First-principles data

Q: What does DFT (PBEsol) give for Ga3Hf3Ti2 (P6_3/mcm)?
A: The a-axis lattice constant is 7.784 Å and the c lattice constant is 5.388 Å.